DFT results

Compound	Symmetry	Theory	Atomic volume [Å^3/atom]
CsLiMoO4	P63	PBEsol	19.1